When the aqueous reaction HF + In(OH)2(AsH2)(H2O) → AsH3 + InF(OH)2(H2O) (undissociated molecules at 1 mol/L in pure water, no explicit solvent) is calculated with PBE0-D3(BJ)/SMD//B3LYP-D4 (remark: checked against only a few measurements; the continuum hydrates HF too weakly), the Gibbs energy of reaction at 25 °C is 9.6 kJ/mol.
We ran DLPNO-CCSD(T)/CBS//B3LYP-D4 plus ωB97M-V/SMD solvation on the aq. reaction forming In(OH)$_3$(H$_2$O) plus SnCl(OH)$_3$ from HCl plus Sn(OH)$_3$(OIn(OH)$_2$(H$_2$O)) (solutes in molecular (undissociated) form, 1 M in pure water, implicit solvation only) (remark: checked against only a few measurements) and found that its Gibbs energy of reaction at 25 °C is -50.6 kJ/mol.
We ran r2SCAN-D4/SMD//B3LYP-D4 on the transformation of H$_2$O$_2$ plus Zr(OH)$_3$(OZrF$_3$) into ZrF$_3$(OOH) plus Zr(OH)$_4$ under aqueous conditions (solutes in molecular (undissociated) form, 1 M in pure water, implicit solvation only) (remark: checked against only a few measurements) and found that its Gibbs energy of reaction at 25 °C is 2.9 kJ/mol.
We ran DLPNO-CCSD(T)/CBS//B3LYP-D4 plus ωB97M-V/SMD solvation on the aqueous reaction H3PO4 + In(OH)2(OGa(OH)2(H2O))(H2O) → P(O)(OH)2(OIn(OH)2(H2O)) + Ga(OH)3(H2O) (undissociated molecules at 1 mol/L in pure water, no explicit solvent) (remark: checked against only a few measurements) and found that its Gibbs energy of reaction at 25 °C is -12.6 kJ/mol.
We ran DLPNO-CCSD(T)/CBS//B3LYP-D4 plus ωB97M-V/SMD solvation on the aqueous [Ga(OH)$_3$(NH$_2$)]⁻ → [Ga(OH)$_3$(OOH)]⁻ conversion by H$_2$O$_2$ with release of NH$_3$ (solutes in molecular (undissociated) form, 1 M in pure water, implicit solvation only) (remark: checked against only a few measurements) and found that its Gibbs energy of reaction at 25 °C is -46.6 kJ/mol.
We ran PBE0-D3(BJ)/SMD//B3LYP-D4 on the transformation of H$_2$O$_2$ plus SiH(OH)$_3$ into H$_2$O plus Si(OH)$_4$ under aqueous conditions (solutes in molecular (undissociated) form, 1 M in pure water, implicit solvation only) (remark: checked against only a few measurements) and found that its Gibbs energy of reaction at 25 °C is -440.1 kJ/mol.
We ran ωB97M-V/C-PCM//B3LYP-D4 on the aqueous reaction Si(OH)(NH2)2(N(SiH3)2) + H3PO4 → Si(OH)(NH2)2(OP(O)(OH)2) + SiH3(NHSiH3) (solutes in molecular (undissociated) form, 1 M in pure water, implicit solvation only) (remark: checked against only a few measurements) and found that its Gibbs energy of reaction at 25 °C is -54.7 kJ/mol.
When the transformation of HF plus SiH(GeH$_3$)(SiH$_3$)$_2$ into SiHF(GeH$_3$)(SiH$_3$) plus SiH$_4$ under aqueous conditions (solutes in molecular (undissociated) form, 1 M in pure water, implicit solvation only) is calculated with PBE0-D3(BJ)/SMD//B3LYP-D4 (remark: checked against only a few measurements; the continuum hydrates HF too weakly), the Gibbs energy of reaction at 25 °C is -70.1 kJ/mol.
When the aqueous reaction H2O + SiH2(SiH3)2 → SiH(OH)(SiH3)2 + H2 (undissociated molecules at 1 mol/L in pure water, no explicit solvent) is calculated with r2SCAN-D4/SMD//B3LYP-D4 (remark: checked against only a few measurements), the Gibbs energy of reaction at 25 °C is -45.9 kJ/mol.
When the transformation of HF plus Si(OH)$_3$(NH$_2$) into NH$_3$ plus SiF(OH)$_3$ under aqueous conditions (solutes in molecular (undissociated) form, 1 M in pure water, implicit solvation only) is calculated with LC-ωPBE-D3(BJ)/SMD//B3LYP-D4 (remark: checked against only a few measurements; the continuum hydrates HF too weakly), the Gibbs energy of reaction at 25 °C is -74.2 kJ/mol.
When the transformation of CH$_3$C(O)OOH plus GeF(GeH$_3$)$_3$ into CH$_3$COOH plus GeF(GeH$_3$)$_2$(OGeH$_3$) under aqueous conditions (solutes in molecular (undissociated) form, 1 M in pure water, implicit solvation only) is calculated with ωB97M-V/SMD//B3LYP-D4 (remark: checked against only a few measurements), the Gibbs energy of reaction at 25 °C is -369.7 kJ/mol and the electronic energy of reaction is -372.9 kJ/mol.
When the transformation of H$_2$O plus Si(OH)$_3$(SiH$_3$) into Si(OH)$_4$ plus SiH$_4$ under aqueous conditions (solutes in molecular (undissociated) form, 1 M in pure water, implicit solvation only) is calculated with ωB97M-V/C-PCM//B3LYP-D4 (remark: checked against only a few measurements), the Gibbs energy of reaction at 25 °C is -133.7 kJ/mol.
We ran PBE0-D3(BJ)/SMD//B3LYP-D4 on the transformation of H$_2$O plus GeF(SiH$_3$)$_3$ into GeF(OH)(SiH$_3$)$_2$ plus SiH$_4$ under aqueous conditions (solutes in molecular (undissociated) form, 1 M in pure water, implicit solvation only) (remark: checked against only a few measurements) and found that its Gibbs energy of reaction at 25 °C is -9.4 kJ/mol.
We ran ωB97M-V/SMD//B3LYP-D4 on the transformation of SiF(NH$_2$)$_2$(NHSiH$_3$) plus H$_2$SO$_4$ into SiH$_3$(NH$_2$) plus SiF(NH$_2$)$_2$(OS(O)$_2$(OH)) under aqueous conditions (solutes in molecular (undissociated) form, 1 M in pure water, implicit solvation only) (remark: checked against only a few measurements) and found that its Gibbs energy of reaction at 25 °C is -80.0 kJ/mol and its electronic energy of reaction is -85.4 kJ/mol.
We ran ωB97M-V/C-PCM//B3LYP-D4 on the transformation of HF plus Ge(OH)$_3$(SGeH$_3$) into GeF(OH)$_3$ plus SH(GeH$_3$) under aqueous conditions (solutes in molecular (undissociated) form, 1 M in pure water, implicit solvation only) (remark: checked against only a few measurements) and found that its Gibbs energy of reaction at 25 °C is -20.7 kJ/mol.
When the transformation of H$_2$O plus Si(GeH$_3$)$_3$(SiH$_2$OH) into SiH$_2$(OH)$_2$ plus SiH(GeH$_3$)$_3$ under aqueous conditions (solutes in molecular (undissociated) form, 1 M in pure water, implicit solvation only) is calculated with DLPNO-CCSD(T)/CBS//B3LYP-D4 plus ωB97M-V/SMD solvation (remark: checked against only a few measurements), the Gibbs energy of reaction at 25 °C is -98.3 kJ/mol.
When the aqueous reaction H2O2 + GeH2(OH)(SiH3) → H2O + GeH(OH)2(SiH3) (undissociated molecules at 1 mol/L in pure water, no explicit solvent) is calculated with ωB97M-V/SMD//B3LYP-D4 (remark: checked against only a few measurements), the Gibbs energy of reaction at 25 °C is -375.3 kJ/mol and the electronic energy of reaction is -392.7 kJ/mol.
When the aqueous reaction HF + H15FSi10 (SMILES F[SiH]1[SiH]2[SiH2][SiH]3[SiH2][SiH]([SiH2]2)[SiH2][SiH]1[SiH2]3) → H16F2Si10 (SMILES F[SiH](F)[SiH]1[SiH2][SiH]2[SiH2][SiH2][SiH2][SiH]([SiH2]2)[SiH2]1) (solutes in molecular (undissociated) form, 1 M in pure water, implicit solvation only) is calculated with ωB97M-V/C-PCM//B3LYP-D4 (remark: checked against only a few measurements), the Gibbs energy of reaction at 25 °C is -90.4 kJ/mol.
We ran ωB97M-V/SMD//B3LYP-D4 on the transformation of HF plus GeH(GeH$_3$)$_3$ into GeF(GeH$_3$)$_3$ plus H$_2$ under aqueous conditions (solutes in molecular (undissociated) form, 1 M in pure water, implicit solvation only) (remark: checked against only a few measurements; the continuum hydrates HF too weakly) and found that its Gibbs energy of reaction at 25 °C is -24.2 kJ/mol and its electronic energy of reaction is -18.2 kJ/mol.
When the aqueous reaction SiH2F2 + H2O2 → H2O + SiHF2(OH) (undissociated molecules at 1 mol/L in pure water, no explicit solvent) is calculated with PBE0-D3(BJ)/SMD//B3LYP-D4 (remark: checked against only a few measurements), the Gibbs energy of reaction at 25 °C is -448.0 kJ/mol.
When the aq. reaction forming Ta(O)F(OH)$_2$ plus Ta(O)(OH)$_3$ from HF plus Ta(O)(OH)$_2$(OTa(O)(OH)$_2$) (solutes in molecular (undissociated) form, 1 M in pure water, implicit solvation only) is calculated with ωB97M-V/C-PCM//B3LYP-D4 (remark: checked against only a few measurements), the Gibbs energy of reaction at 25 °C is -20.1 kJ/mol.
We ran ωB97M-V/SMD//B3LYP-D4 on the transformation of NH$_3$ plus Si(OH)(OSiH$_3$)$_3$ into Si(NH$_2$)(OSiH$_3$)$_3$ plus H$_2$O under aqueous conditions (solutes in molecular (undissociated) form, 1 M in pure water, implicit solvation only) (remark: checked against only a few measurements) and found that its Gibbs energy of reaction at 25 °C is 44.1 kJ/mol and its electronic energy of reaction is 34.1 kJ/mol.
We ran ωB97M-V/C-PCM//B3LYP-D4 on the transformation of SiF$_3$(CH$_3$) plus NH$_2$OH into CH$_4$ plus SiF$_3$(ONH$_2$) under aqueous conditions (solutes in molecular (undissociated) form, 1 M in pure water, implicit solvation only) (remark: checked against only a few measurements) and found that its Gibbs energy of reaction at 25 °C is -70.3 kJ/mol.
We ran PBE0-D3(BJ)/SMD//B3LYP-D4 on the transformation of H$_2$O plus SiH(OH)(GeH$_3$)$_2$ into Si(OH)$_2$(GeH$_3$)$_2$ plus H$_2$ under aqueous conditions (solutes in molecular (undissociated) form, 1 M in pure water, implicit solvation only) (remark: checked against only a few measurements) and found that its Gibbs energy of reaction at 25 °C is -67.1 kJ/mol.
We ran PBE0-D3(BJ)/SMD//B3LYP-D4 on the aqueous [SiH(OH)(BH$_3$)(SiH$_3$)]⁻ → [Si(OH)$_2$(BH$_3$)(SiH$_3$)]⁻ conversion by CH$_3$C(O)OOH with release of CH$_3$COOH (solutes in molecular (undissociated) form, 1 M in pure water, implicit solvation only) (remark: checked against only a few measurements) and found that its Gibbs energy of reaction at 25 °C is -426.0 kJ/mol.
When the reaction Si(OH)$_2$(OSiH$_3$)(CH$_2$CH$_3$) + H$_3$PO$_4$ → Si(OH)$_2$(CH$_2$CH$_3$)(OP(O)(OH)$_2$) + SiH$_3$(OH) in aqueous solution (solutes in molecular (undissociated) form, 1 M in pure water, implicit solvation only) is calculated with PBE0-D3(BJ)/SMD//B3LYP-D4 (remark: checked against only a few measurements), the Gibbs energy of reaction at 25 °C is 6.0 kJ/mol.
When the aq. reaction forming Sn(OH)$_3$(OOH) plus Sn(OH)$_4$ from H$_2$O$_2$ plus Sn(OH)$_3$(OSn(OH)$_3$) (solutes in molecular (undissociated) form, 1 M in pure water, implicit solvation only) is calculated with r2SCAN-D4/SMD//B3LYP-D4 (remark: checked against only a few measurements), the Gibbs energy of reaction at 25 °C is 5.0 kJ/mol.
We ran PBE0-D3(BJ)/SMD//B3LYP-D4 on the transformation of H$_2$O plus Si(OH)(SiH$_3$)$_2$(SnH$_3$) into Si(OH)$_2$(SiH$_3$)(SnH$_3$) plus SiH$_4$ under aqueous conditions (solutes in molecular (undissociated) form, 1 M in pure water, implicit solvation only) (remark: checked against only a few measurements) and found that its Gibbs energy of reaction at 25 °C is -75.1 kJ/mol.
When the aqueous-phase reaction of Nb(O)(OH)2(ONb(O)(OH)2) with H2O to give two molecules of Nb(O)(OH)3 (undissociated solutes at 1 mol L⁻¹ in pure water, no explicit solvent molecules) is calculated with PBE0-D3(BJ)/SMD//B3LYP-D4 (remark: checked against only a few measurements), the Gibbs energy of reaction at 25 °C is 6.9 kJ/mol.
We ran DLPNO-CCSD(T)/CBS//B3LYP-D4 plus ωB97M-V/SMD solvation on the aqueous reaction H2O + GeH(GeH3)2(SiH3) → GeH(OH)(GeH3)2 + SiH4 (undissociated molecules at 1 mol/L in pure water, no explicit solvent) (remark: checked against only a few measurements) and found that its Gibbs energy of reaction at 25 °C is 8.8 kJ/mol.
We ran LC-ωPBE-D3(BJ)/SMD//B3LYP-D4 on the aqueous reaction HF + H4O4Si2 (SMILES O[Si]1(O)O[SiH2]O1) → SiF(OH)2(OSiH2OH) (undissociated molecules at 1 mol/L in pure water, no explicit solvent) (remark: checked against only a few measurements; the continuum hydrates HF too weakly) and found that its Gibbs energy of reaction at 25 °C is -114.6 kJ/mol.
When the solution-phase reaction H$_2$SO$_4$ + Ge(OH)$_3$(OGe(OH)$_3$) = S(O)$_2$(OH)(OGe(OH)$_3$) + Ge(OH)$_4$ (forward direction, solvent: water) (solutes in molecular (undissociated) form, 1 M in pure water, implicit solvation only) is calculated with ωB97M-V/SMD//B3LYP-D4 (remark: checked against only a few measurements), the Gibbs energy of reaction at 25 °C is -2.1 kJ/mol and the electronic energy of reaction is 1.5 kJ/mol.